Relaxed structures from a DFT study of a Si vacancy near the interface of pseudomorphic Si on Si0.75Ge0.25(001)

They can include metastable forms and reference structures, such as a clean host or a free molecule. Learned potentials proposed many of the starting structures, and made any amorphous part.

A periodic cell (Ge30Si209, charge -1, net moment 1 μB), relaxed in HSE06:
239
Lattice="12.287 0 0 0 12.287 0 0 0 32.6992" pbc="T T T"
Si 7.971 0.585 0.711
Si 11.651 1.857 0.721
Si 3.055 3.043 0.734
Si 6.726 4.306 0.711
Ge 10.42 5.505 0.738
Si 1.846 6.725 0.735
Si 5.51 7.976 0.738
Ge 0.619 10.388 0.718
Si 4.297 11.657 0.739
Ge 9.18 9.182 0.763
Ge 12.281 0.012 2.112
Si 3.682 1.21 2.1
Ge 7.353 2.444 2.103
Si 11.042 3.651 2.131
Si 2.423 4.872 2.085
Si 6.146 6.134 2.081
Si 1.238 8.538 2.123
Si 4.888 9.81 2.104
Si 8.525 11.059 2.11
Si 9.805 7.323 2.172
Si 1.868 0.603 3.478
Si 5.505 1.787 3.487
Si 9.216 3.032 3.502
Si 0.589 4.297 3.461
Ge 4.286 5.51 3.473
Si 7.946 6.687 3.503
Si 11.678 7.939 3.47
Si 3.058 9.214 3.481
Si 6.71 10.426 3.481
Ge 10.374 11.66 3.514
Si 12.265 6.11 4.85
Si 3.63 7.37 4.836
Si 7.345 8.557 4.785
Si 11.081 9.774 4.805
Si 2.504 11.082 4.839
Si 9.771 1.24 4.912
Ge 1.199 2.446 4.867
Ge 4.885 3.61 4.927
Si 6.12 12.264 4.864
Ge 8.524 4.805 4.972
Si 11.616 1.828 6.247
Si 10.454 5.473 6.244
Si 1.817 6.732 6.205
Ge 5.518 7.922 6.2
Ge 9.236 9.106 6.156
Ge 0.623 10.463 6.196
Si 4.277 11.796 6.249
Si 7.934 0.604 6.253
Si 3.022 3.027 6.306
Si 6.677 4.078 6.466
Si 1.222 8.578 7.543
Ge 8.659 11.013 7.545
Si 0.001 0.032 7.603
Si 11.034 3.656 7.618
Si 2.433 4.915 7.587
Si 6.105 6.056 7.625
Si 9.81 7.284 7.589
Ge 4.936 9.891 7.553
Si 3.806 1.341 7.73
Si 7.24 2.146 7.923
Si 1.867 0.681 8.891
Si 7.962 6.705 8.926
Ge 3.04 9.251 8.944
Si 6.797 10.503 8.921
Si 9.189 3.019 8.98
Si 0.601 4.303 8.958
Si 4.271 5.463 8.975
Ge 11.662 7.991 8.951
Si 10.481 11.687 8.969
Ge 6.36 0.38 9.93
Si 4.896 3.549 10.189
Si 9.891 1.233 10.336
Si 1.287 2.489 10.296
Si 8.545 4.879 10.298
Si 0.022 6.138 10.325
Ge 3.688 7.348 10.337
Ge 7.391 8.616 10.3
Si 11.083 9.87 10.343
Si 2.429 11.153 10.268
Ge 4.388 11.892 11.454
Si 6.681 4.282 11.61
Si 8.047 0.678 11.662
Ge 11.749 1.835 11.687
Si 3.099 3.14 11.65
Ge 10.404 5.571 11.656
Si 1.824 6.761 11.717
Si 5.554 7.979 11.699
Si 9.239 9.268 11.693
Si 0.655 10.476 11.677
Si 3.673 1.301 13.001
Si 7.397 2.511 13.003
Si 6.153 6.129 13.034
Si 9.793 7.428 13.048
Si 1.266 8.641 13.023
Ge 4.971 9.937 12.962
Si 8.612 11.108 13.031
Ge 11.066 3.713 13.092
Si 2.474 4.939 13.053
Si 0.038 12.263 13.079
Si 1.888 0.597 14.39
Ge 5.541 1.876 14.4
Si 9.173 3.128 14.427
Si 0.664 4.326 14.421
Si 4.313 5.56 14.41
Si 7.975 6.783 14.411
Ge 11.673 8.051 14.402
Si 3.096 9.269 14.38
Si 6.803 10.492 14.419
Si 10.455 11.692 14.399
Si 3.718 7.421 15.748
Si 6.151 0.007 15.796
Ge 9.812 1.258 15.789
Ge 1.265 2.457 15.789
Si 4.929 3.743 15.796
Si 8.596 4.961 15.79
Ge 0.028 6.159 15.815
Si 7.381 8.631 15.768
Si 11.048 9.892 15.804
Si 2.477 11.071 15.775
Si 5.543 8.02 17.132
Si 9.214 9.239 17.145
Si 0.625 10.479 17.139
Si 4.307 11.685 17.144
Si 7.958 0.621 17.178
Si 11.679 1.865 17.179
Si 3.12 3.106 17.171
Si 6.766 4.337 17.153
Si 10.427 5.542 17.17
Si 1.905 6.809 17.158
Si 0.008 0.018 18.516
Si 3.705 1.245 18.508
Si 7.371 2.484 18.51
Si 11.059 3.707 18.521
Si 2.481 4.949 18.511
Si 6.148 6.177 18.504
Si 9.83 7.397 18.508
Si 1.241 8.636 18.503
Si 4.92 9.848 18.505
Si 8.596 11.068 18.518
Si 1.855 0.635 19.862
Si 5.537 1.859 19.872
Si 9.216 3.084 19.869
Si 0.626 4.329 19.858
Si 4.315 5.553 19.872
Si 7.989 6.781 19.865
Si 11.681 8.005 19.855
Si 3.079 9.239 19.866
Si 6.757 10.454 19.872
Si 10.447 11.683 19.864
Si 6.148 0.013 21.225
Si 9.83 1.238 21.221
Si 1.234 2.478 21.214
Si 4.919 3.703 21.224
Si 8.6 4.93 21.218
Si 0.003 6.163 21.217
Si 3.687 7.392 21.223
Si 7.371 8.614 21.229
Si 11.061 9.841 21.219
Si 2.463 11.079 21.222
Si 7.991 0.62 22.579
Si 11.676 1.855 22.569
Si 3.073 3.086 22.575
Si 6.761 4.31 22.578
Si 10.446 5.54 22.571
Si 1.844 6.771 22.576
Si 5.528 7.997 22.581
Si 9.218 9.224 22.577
Si 0.617 10.456 22.573
Si 4.304 11.686 22.579
Si 12.285 0.01 23.928
Si 3.683 1.239 23.931
Si 7.372 2.462 23.931
Si 11.056 3.694 23.927
Si 2.453 4.924 23.931
Si 6.14 6.15 23.933
Si 9.828 7.378 23.93
Si 1.226 8.611 23.931
Si 4.913 9.839 23.934
Si 8.601 11.064 23.935
Si 1.84 0.62 25.286
Si 5.527 1.845 25.285
Si 9.215 3.072 25.285
Si 0.61 4.304 25.286
Si 4.296 5.532 25.285
Si 7.986 6.759 25.286
Si 11.67 7.99 25.286
Si 3.068 9.221 25.285
Si 6.756 10.446 25.288
Si 10.444 11.677 25.288
Si 6.135 -0.001 26.641
Si 9.825 1.229 26.645
Si 1.221 2.459 26.643
Si 4.907 3.685 26.638
Si 8.594 4.911 26.64
Si 12.279 6.144 26.643
Si 3.678 7.374 26.637
Si 7.369 8.599 26.64
Si 11.054 9.83 26.643
Si 2.451 11.062 26.641
Si 7.977 0.608 27.996
Si 11.667 1.839 28.003
Si 3.066 3.07 27.995
Si 6.749 4.292 27.994
Si 10.435 5.52 27.996
Si 1.837 6.757 27.995
Si 5.523 7.98 27.988
Si 9.21 9.212 27.998
Si 0.611 10.44 27.997
Si 4.292 11.67 27.998
Si 2.449 4.912 29.349
Si 6.126 6.133 29.344
Si 9.816 7.36 29.348
Si 4.908 9.818 29.343
Si 3.674 1.226 29.354
Si 7.356 2.446 29.351
Si 11.048 3.68 29.36
Si 1.223 8.597 29.354
Si 8.589 11.052 29.355
Si 12.279 12.277 29.356
Si 1.833 0.605 30.712
Si 5.514 1.832 30.714
Si 9.197 3.054 30.706
Si 0.612 4.294 30.709
Si 4.288 5.52 30.709
Si 7.964 6.746 30.696
Si 11.662 7.968 30.698
Si 3.074 9.199 30.706
Si 6.743 10.431 30.705
Si 10.434 11.661 30.71
Si 8.556 4.896 32.043
Si 11.033 9.799 32.045
Si 9.817 1.214 32.07
Si 1.215 2.449 32.069
Si 4.888 3.674 32.069
Si 0.01 6.139 32.062
Si 3.677 7.356 32.076
Si 7.327 8.576 32.054
Si 2.483 11.05 32.051
Si 6.128 12.27 32.065

A periodic cell (Ge60Si419, charge +2), relaxed in HSE06:
479
Lattice="12.287 12.287 0 -12.287 12.287 0 0 0 32.6992" pbc="T T T"
Si -0.614 1.871 0.689
Ge -1.842 5.522 0.715
Si 1.847 6.746 0.705
Si -6.768 7.994 0.701
Si 5.52 7.999 0.704
Ge -3.081 9.214 0.709
Ge 9.2 9.21 0.72
Ge 0.632 10.402 0.691
Si -7.978 11.667 0.707
Si 4.309 11.671 0.714
Si -4.299 12.885 0.678
Si 7.988 12.888 0.685
Si -0.62 14.156 0.692
Si -9.222 15.346 0.703
Si 3.065 15.344 0.71
Si -5.547 16.613 0.682
Si 6.741 16.611 0.687
Ge -1.851 17.808 0.713
Si 1.847 19.03 0.708
Ge 0.637 22.686 0.687
Si 2.429 4.892 2.045
Si -6.126 6.163 2.041
Si 6.165 6.163 2.04
Si 2.425 17.178 2.049
Ge 0.009 0.021 2.072
Si -1.212 3.658 2.101
Si -2.444 7.374 2.11
Si 1.244 8.555 2.098
Si -7.388 9.824 2.071
Si 4.903 9.827 2.076
Si -3.738 11.077 2.072
Si 8.548 11.077 2.078
Ge 0.011 12.315 2.081
Si -8.594 13.51 2.057
Si 3.693 13.512 2.07
Ge -4.909 14.749 2.061
Ge 7.377 14.749 2.071
Si -1.218 15.951 2.097
Si -2.45 19.649 2.121
Si 1.238 20.842 2.099
Si 0.618 4.319 3.446
Ge 4.287 5.554 3.412
Si -4.303 6.768 3.413
Si 3.07 9.22 3.446
Si -5.556 10.438 3.432
Si 6.731 10.447 3.444
Si -10.399 12.898 3.441
Si -6.768 14.095 3.428
Si 5.52 14.096 3.444
Si 0.605 16.597 3.442
Ge 4.286 17.829 3.416
Si -4.314 19.047 3.433
Si 3.071 21.499 3.446
Si -3.038 3.056 3.458
Si -0.596 7.963 3.455
Ge -1.894 11.669 3.485
Ge 10.402 11.674 3.479
Si 1.882 12.899 3.45
Si -3.047 15.335 3.459
Si -0.6 20.248 3.46
Ge 1.216 2.434 4.843
Ge -3.678 4.922 4.825
Si 0.003 6.133 4.832
Si 3.645 7.387 4.813
Si -4.925 8.591 4.756
Si 7.364 8.593 4.763
Si -1.206 9.794 4.801
Si -9.816 11.072 4.789
Si 2.495 11.074 4.796
Si -6.143 12.286 4.79
Si 6.147 12.287 4.813
Ge 1.222 14.742 4.842
Ge -7.368 15.943 4.829
Ge -3.674 17.183 4.847
Si 0.002 18.415 4.829
Si 3.638 19.666 4.811
Si -1.217 22.081 4.797
Si 9.808 13.541 4.865
Si -2.476 13.551 4.877
Ge 4.913 15.943 4.85
Si -0.65 1.846 6.243
Si -1.811 5.514 6.215
Si 1.839 6.748 6.185
Ge -6.757 7.944 6.16
Ge 5.53 7.957 6.166
Ge -3.063 9.148 6.157
Ge 0.631 10.461 6.186
Si -7.965 11.698 6.154
Si 4.303 11.722 6.166
Si -4.344 12.898 6.194
Si 7.96 12.938 6.19
Si -0.645 14.123 6.243
Si 6.768 16.577 6.228
Si -1.81 17.799 6.226
Si 1.835 19.023 6.19
Ge -3.067 21.45 6.169
Ge 0.623 22.742 6.188
Si 3.082 3.103 6.255
Si 3.057 15.36 6.253
Si -5.555 16.55 6.267
Si 1.221 8.573 7.539
Si -8.727 13.469 7.485
Si 1.216 20.856 7.537
Si -0.01 0.024 7.585
Si -1.236 3.688 7.597
Si 2.436 4.927 7.585
Si -2.475 7.311 7.575
Ge -7.364 9.858 7.553
Ge 4.935 9.875 7.556
Ge -3.65 11.061 7.564
Ge 8.622 11.081 7.567
Si 0.007 12.31 7.601
Si 3.693 13.52 7.577
Si -4.859 14.724 7.573
Si 7.368 14.752 7.577
Si -1.226 15.967 7.59
Si 2.447 17.203 7.579
Si -6.14 18.4 7.585
Si 6.132 18.392 7.581
Si -2.472 19.602 7.577
Si 4.315 5.456 8.909
Si -4.322 6.737 8.915
Ge -0.626 7.99 8.949
Ge 3.044 9.209 8.943
Si -5.532 10.521 8.918
Si 1.859 12.912 8.938
Si 5.527 14.161 8.929
Si 9.2 15.361 8.946
Si 4.297 17.778 8.936
Si -4.304 19.001 8.927
Ge 3.028 21.51 8.945
Si 0.607 4.31 8.951
Si 6.778 10.456 8.953
Si -1.806 11.682 8.971
Si 10.471 11.69 8.982
Si -10.452 12.921 8.971
Si -3.073 15.34 8.977
Si 0.619 16.585 8.957
Ge -0.625 20.275 8.955
Ge -6.14 12.457 10.228
Si 1.246 2.486 10.301
Si -3.733 4.911 10.293
Si 0.02 6.135 10.325
Ge -4.916 8.628 10.316
Ge 7.39 8.587 10.317
Si -1.227 9.854 10.35
Si -9.897 11.076 10.314
Si 2.407 11.074 10.316
Ge 6.175 12.319 10.318
Si -2.442 13.507 10.313
Si 9.815 13.523 10.307
Si 1.274 14.755 10.298
Si 4.911 15.966 10.321
Si -3.71 17.188 10.296
Si 0.03 18.417 10.325
Ge 3.689 19.619 10.346
Ge 3.703 7.31 10.367
Si -7.386 16.019 10.399
Si -1.233 22.143 10.352
Ge -8.031 11.746 11.647
Ge -0.602 1.816 11.685
Ge -1.879 5.568 11.665
Si 1.822 6.727 11.723
Si 5.56 7.942 11.727
Si -6.741 7.96 11.714
Si -3.067 9.262 11.702
Si 9.225 9.252 11.715
Si 0.617 10.435 11.698
Ge 4.263 11.686 11.693
Si 8.024 12.928 11.721
Si -4.272 12.969 11.686
Ge -0.572 14.103 11.686
Si -9.228 15.343 11.694
Si 3.076 15.371 11.691
Si -5.505 16.573 11.693
Si 6.746 16.593 11.681
Ge -1.861 17.851 11.676
Si 1.826 19.022 11.727
Si 0.605 22.726 11.708
Si 1.253 8.604 13.046
Si -3.699 11.088 13.05
Si 7.388 14.773 13.047
Si 1.25 20.892 13.044
Ge -1.236 3.702 13.101
Si 2.478 4.92 13.075
Si -2.507 7.417 13.059
Ge -7.344 9.83 13.077
Ge 4.925 9.803 13.108
Si 8.609 11.079 13.076
Si 0.016 12.243 13.086
Si -8.647 13.542 13.091
Si 3.644 13.541 13.07
Si -4.888 14.768 13.07
Ge -1.223 15.981 13.104
Si 2.473 17.198 13.071
Si -6.14 18.412 13.088
Si 6.152 18.417 13.076
Si -2.497 19.7 13.065
Si 0.007 24.536 13.088
Si 0.653 4.292 14.434
Si 4.306 5.526 14.446
Si -4.311 6.773 14.437
Ge -0.629 8.024 14.418
Si -1.848 11.679 14.413
Si 10.447 11.666 14.434
Si -10.453 12.865 14.441
Si 1.847 12.865 14.433
Ge -6.758 14.14 14.449
Ge 5.527 14.139 14.438
Si 0.661 16.587 14.44
Si 4.304 17.825 14.435
Si -4.3 19.05 14.444
Ge -0.623 20.31 14.429
Si 3.048 21.502 14.446
Si 3.048 9.188 14.466
Si -5.492 10.471 14.458
Si 6.797 10.455 14.464
Si -3.098 15.395 14.464
Si 9.172 15.394 14.453
Ge 1.241 2.443 15.829
Si -3.699 4.941 15.809
Ge 0.022 6.134 15.828
Si 3.692 7.365 15.813
Si -4.908 8.61 15.801
Si 7.38 8.604 15.807
Si -1.25 9.871 15.815
Si -9.833 11.047 15.809
Si 2.455 11.044 15.805
Si -6.146 12.269 15.833
Si 6.14 12.267 15.825
Ge -2.477 13.521 15.819
Ge 9.805 13.524 15.815
Ge 1.245 14.727 15.824
Si -7.368 16.006 15.836
Si 4.919 16.011 15.822
Si -3.693 17.226 15.819
Ge 0.022 18.419 15.835
Si 3.7 19.667 15.794
Si -1.241 22.154 15.83
Si -0.627 1.848 17.212
Si -1.867 5.518 17.185
Si 1.881 6.766 17.202
Si -6.753 8.001 17.154
Si 5.536 7.993 17.16
Si -3.075 9.222 17.167
Si 9.214 9.216 17.173
Si 0.606 10.46 17.162
Si -7.997 11.665 17.169
Si 4.292 11.663 17.165
Si -4.334 12.891 17.203
Si 7.949 12.889 17.199
Si -0.619 14.135 17.212
Si -9.182 15.372 17.201
Si 3.109 15.374 17.193
Si -5.525 16.606 17.179
Si 6.759 16.607 17.171
Si -1.863 17.808 17.194
Si 1.888 19.064 17.194
Si 0.611 22.743 17.173
Si -0.001 0.001 18.54
Si -1.239 3.691 18.546
Si 2.467 4.918 18.548
Si -6.143 6.16 18.521
Si 6.144 6.157 18.529
Si -2.457 7.378 18.522
Si 1.229 8.616 18.522
Si -7.374 9.83 18.524
Si 4.912 9.829 18.522
Si -3.693 11.052 18.537
Si 8.591 11.051 18.535
Si 0 12.287 18.538
Si -8.591 13.513 18.531
Si 3.697 13.514 18.525
Si -4.921 14.754 18.532
Si 7.363 14.755 18.526
Si -1.236 15.977 18.547
Si 2.472 17.21 18.539
Si -2.457 19.664 18.53
Si 1.235 20.901 18.528
Si 0.613 4.307 19.886
Si 4.308 5.536 19.89
Si -4.301 6.767 19.876
Si -0.612 7.989 19.873
Si -9.213 9.223 19.883
Si 3.07 9.223 19.878
Si -5.535 10.441 19.884
Si 6.751 10.44 19.884
Si -1.846 11.669 19.883
Si 10.439 11.669 19.882
Si -10.441 12.907 19.882
Si 1.849 12.907 19.878
Si -6.756 14.132 19.888
Si 5.53 14.132 19.884
Si -3.079 15.358 19.89
Si 9.205 15.358 19.886
Si 0.618 16.597 19.88
Si 4.311 17.825 19.886
Si -4.301 19.053 19.883
Si -0.61 20.276 19.876
Si 1.228 2.461 21.232
Si -3.691 4.92 21.229
Si 0 6.15 21.232
Si 3.683 7.38 21.233
Si -4.917 8.602 21.236
Si 7.369 8.602 21.237
Si -1.229 9.828 21.231
Si -9.826 11.065 21.234
Si 2.461 11.065 21.231
Si -6.141 12.287 21.234
Si 6.145 12.288 21.232
Si -2.46 13.513 21.234
Si 9.825 13.513 21.232
Si 1.231 14.75 21.228
Si -7.371 15.976 21.237
Si 4.917 15.977 21.233
Si -3.69 17.206 21.233
Si 0.002 18.436 21.232
Si 3.687 19.666 21.234
Si -1.229 22.115 21.232
Si -0.616 1.844 22.581
Si 3.07 3.076 22.584
Si -1.845 5.532 22.579
Si 1.842 6.763 22.583
Si -6.759 7.988 22.586
Si 5.526 7.989 22.586
Si -3.072 9.215 22.584
Si 9.215 9.216 22.584
Si 0.615 10.447 22.579
Si -7.985 11.677 22.585
Si 4.302 11.677 22.583
Si -4.299 12.898 22.587
Si 7.986 12.898 22.585
Si -0.613 14.132 22.579
Si 3.071 15.364 22.581
Si -5.529 16.589 22.587
Si 6.758 16.589 22.585
Si -1.843 17.818 22.581
Si 1.844 19.049 22.584
Si 0.614 22.734 22.581
Si -0.002 0.002 23.933
Si -1.231 3.687 23.931
Si 2.454 4.918 23.933
Si -6.145 6.144 23.935
Si 6.141 6.145 23.935
Si -2.458 7.371 23.933
Si 1.227 8.605 23.933
Si -7.372 9.832 23.934
Si 4.915 9.833 23.934
Si -3.685 11.057 23.937
Si 8.601 11.058 23.937
Si 0 12.29 23.931
Si -8.602 13.52 23.933
Si 3.685 13.52 23.932
Si -4.914 14.743 23.934
Si 7.373 14.743 23.933
Si -1.229 15.975 23.931
Si 2.456 17.205 23.933
Si -2.458 19.659 23.933
Si 1.228 20.891 23.934
Si -3.072 3.07 25.284
Si 0.612 4.302 25.283
Si 4.298 5.53 25.283
Si -4.3 6.755 25.284
Si -0.616 7.988 25.284
Si -9.215 9.218 25.283
Si 3.071 9.219 25.282
Si -5.529 10.443 25.285
Si 6.757 10.444 25.286
Si -1.841 11.675 25.286
Si 10.444 11.674 25.287
Si -10.446 12.904 25.283
Si 1.842 12.905 25.282
Si -6.759 14.13 25.283
Si 5.528 14.13 25.283
Si -3.071 15.357 25.283
Si 0.613 16.59 25.283
Si 4.299 17.816 25.283
Si -4.301 19.044 25.284
Si -0.616 20.275 25.284
Si 1.227 2.46 26.635
Si -3.689 4.91 26.635
Si -0.003 6.144 26.635
Si 3.684 7.374 26.63
Si -4.913 8.598 26.634
Si 7.373 8.6 26.634
Si -1.228 9.83 26.635
Si -9.83 11.061 26.632
Si 2.457 11.062 26.632
Si -6.146 12.286 26.633
Si 6.141 12.287 26.635
Si -2.457 13.517 26.638
Si 9.829 13.517 26.638
Si 1.228 14.748 26.634
Si -7.374 15.972 26.631
Si 4.914 15.972 26.633
Si -3.689 17.198 26.634
Si -0.002 18.431 26.635
Si 3.685 19.66 26.631
Si -1.229 22.117 26.635
Si -0.614 1.845 27.989
Si 3.073 3.073 27.983
Si -1.847 5.524 27.985
Si 1.844 6.761 27.982
Si -6.757 7.981 27.979
Si 5.528 7.984 27.979
Si -3.072 9.216 27.985
Si 9.214 9.217 27.986
Si 0.617 10.445 27.983
Si -7.989 11.673 27.985
Si 4.297 11.674 27.987
Si -4.304 12.9 27.984
Si 7.982 12.9 27.986
Si -0.612 14.134 27.988
Si 3.073 15.36 27.985
Si -5.533 16.584 27.984
Si 6.754 16.583 27.986
Si -1.846 17.812 27.984
Si 1.843 19.046 27.983
Si 0.616 22.731 27.983
Si -1.23 3.686 29.343
Si 2.459 4.918 29.331
Si 6.134 6.139 29.331
Si -2.463 7.367 29.331
Si 1.233 8.603 29.334
Si -7.37 9.823 29.326
Si 4.916 9.825 29.329
Si -3.688 11.06 29.335
Si 8.599 11.06 29.338
Si -12.284 12.285 29.335
Si 0.005 12.288 29.333
Si -8.602 13.518 29.336
Si 3.685 13.519 29.34
Si -4.921 14.74 29.336
Si 7.365 14.74 29.34
Si -1.229 15.974 29.343
Si 2.458 17.204 29.334
Si 6.136 18.425 29.334
Si -2.464 19.655 29.33
Si 1.231 20.889 29.334
Si 0.622 4.303 30.685
Si 4.295 5.53 30.692
Si -4.31 6.755 30.68
Si -0.615 7.98 30.672
Si -9.205 9.207 30.682
Si 3.081 9.21 30.687
Si -5.534 10.442 30.681
Si 6.752 10.444 30.685
Si -1.839 11.679 30.679
Si 10.446 11.676 30.685
Si -10.443 12.9 30.687
Si 1.844 12.901 30.691
Si -6.763 14.129 30.695
Si 5.524 14.129 30.699
Si -3.079 15.353 30.686
Si 9.209 15.352 30.689
Si 0.621 16.59 30.689
Si 4.295 17.815 30.694
Si -4.313 19.044 30.677
Si -0.617 20.266 30.673
Si 1.23 2.458 32.036
Si -3.712 4.906 32.026
Si 0.022 6.152 32.03
Si -4.947 8.591 32.026
Si 7.34 8.591 32.027
Si -1.232 9.824 32.004
Si -9.791 11.059 32.021
Si 2.496 11.063 32.028
Si -6.145 12.28 32.039
Si 6.141 12.282 32.045
Si -2.454 13.514 32.042
Si 9.832 13.513 32.046
Si 1.23 14.746 32.043
Si -7.386 15.973 32.045
Si -3.715 17.196 32.02
Si 0.019 18.44 32.033
Si -1.236 22.105 32.01
Si 3.684 7.37 32.053
Si 4.9 15.972 32.05
Si 3.682 19.656 32.051
